{"compound": "hexagonal Co", "space_group": "P6₃/mmc, No. 194", "method": "r²SCAN", "total magnetic moment per atom [μB per atom]": 1.8, "lab value": "Co (close-packed cubic, Fm-3m): saturation moment per atom = 1.7 μB"}
{"compound": "hexagonal Cs₃Rb₃Se₂S₄", "space_group": "P6̄2m, No. 189", "method": "r²SCAN+rVV10", "total magnetic moment per atom [μB per atom]": 0.0}
{"compound": "triclinic NaBaFe₂O₆", "space_group": "P1, No. 1", "method": "r²SCAN", "mass per unit volume [g/cm3]": 5.17, "cohesive energy Ec [eV atom⁻¹]": 4.70, "electronic density of states at the Fermi level N(EF) [per eV per atom]": 0.101}
{"compound": "tetragonal Ti₂Ta₃C₃N₂", "space_group": "I4/mmm, No. 139", "method": "r²SCAN", "total magnetic moment per atom [μB per atom]": 0.0}
{"compound": "monoclinic MnHg₈O", "space_group": "C2/m, No. 12", "method": "r²SCAN", "volume per atom [Å³ per atom]": 24}
{"compound": "orthorhombic NiBi₃", "space_group": "Pnma, No. 62", "method": "r²SCAN", "mass per unit volume [g/cm3]": 10.31, "formation energy ΔEcp relative to the most competing phases [meV/atom]": 26, "cohesive energy Ec [eV atom⁻¹]": 2.85, "electronic density of states at the Fermi level N(EF) [per eV per atom]": 0.58, "lab value": "density = 10.9 g/cm³ (single crystal, X-ray density, X-ray diffraction)"}
{"compound": "tetragonal Mg₂Ti₂NbN₅", "space_group": "I4₁/a, No. 88", "system": "without spin polarization", "method": "r²SCAN", "formation enthalpy [eV atom⁻¹]": -1.5}
{"compound": "orthorhombic CsLaMnSe₃", "space_group": "Cmcm, No. 63", "method": "r²SCAN+rVV10", "mass per unit volume [g/cm3]": 4.75, "formation energy ΔEcp relative to the most competing phases [meV/atom]": 22, "cohesive energy Ec [eV atom⁻¹]": 4.48}
{"compound": "triclinic (H₃O)₄K₃Li(SO₄)₄", "space_group": "P1, No. 1", "method": "r²SCAN+rVV10", "volume per atom [Å³ per atom]": 11}
{"compound": "Li2Fe2(PO4)(P2O7)", "space_group": "P1", "method": "r²SCAN+U", "theoretical minimum direct band gap [eV]": 1.13}
{"compound": "zinc-blende MnO", "method": "HSE06", "total magnetic moment per atom [μB per atom]": 0.0}
{"compound": "monoclinic Ni(CN)₂", "space_group": "C2/m, No. 12", "method": "r²SCAN", "formation enthalpy [eV atom⁻¹]": 0.3, "lab value": "Ni(CN)2 (phase not stated): formation enthalpy = 30.5 kcal/mol (298 K, precipitated)"}
{"compound": "RbBiO2", "space_group": "C2/c", "method": "HSE06", "theoretical minimum direct band gap [eV]": 2.96}
{"compound": "triclinic CoTiO₂(OH)₃", "space_group": "P1, No. 1", "method": "r²SCAN+rVV10", "theoretical energy gap [eV]": 2.0}
{"compound": "Ba3FeRu2O9", "space_group": "P63/mmc", "method": "r²SCAN", "mass per unit volume [g/cm3]": 6.71, "formation energy ΔEcp relative to the most competing phases [meV/atom]": -33, "cohesive energy Ec [eV atom⁻¹]": 5.42, "electronic density of states at the Fermi level N(EF) [per eV per atom]": 0.20}
{"compound": "orthorhombic LiAgF₃", "space_group": "Pca2₁, No. 29", "method": "r²SCAN", "mass per unit volume [g/cm3]": 4.49, "formation energy ΔEcp relative to the most competing phases [meV/atom]": 44, "cohesive energy Ec [eV atom⁻¹]": 3.44}